We ran PBE on chalcopyrite BeSiAs2 (I-42d, #122) and found that its elastic tensor component C44 is 69.85 GPa, its Poisson's ratio (Voigt–Reuss–Hill average) is 0.200, its longitudinal wave speed cL in a polycrystal is 6.186 km/s, its transverse sound velocity vt of the polycrystalline aggregate is 3.790 km/s and its θD^el is 463.9 K.
When orthorhombic Co1 Ni1 Si2(010) (Pmn21, #31) (10.3 Å thick) is calculated with RPBE, the N(E) within ~0.2 eV of EF is 0.688 states/eV per atom.
We ran LDA on Cd3Mg2ZnS4Se2 (P3m1) and found that its cell volume per atom is 23.9 A^3/atom.
When orthorhombic Ge1 Ni1 Pd1 Si1 (Pmc21, #26) is calculated with PET-OMat-S (machine-learned potential) (remark: without LO-TO splitting), the ω_max(Γ) is 346 1/cm.
We ran vdW-DF-cx on As substituting for S in 2H-MoS2 (P63/mmc) (under +0.75% of biaxial strain in the (0001) plane, 1 in 16) and found that its calculated maximum gap around the Fermi energy is 0.470 eV and its calculated HOMO-LUMO gap is 0.000 eV.
We ran BLYP on orthorhombic Al2 Co1 Ni1(100) (Pmma, #51) (6.1 Å thick) and found that its WF is 4.24 eV.
When tetragonal Ag1 Sn2(110) (I4/mmm, #139) (4.6 Å thick) is calculated with PBE, the WF is 4.10 eV.
When a neutral vacant tin site in rhombohedral Pb1 S1 Sn1 Te1 (R3m, #160) (28-atom host supercell) is calculated with WC, the calculated maximum gap around the Fermi energy is 0.506 eV and the calculated HOMO-LUMO gap is 0.000 eV.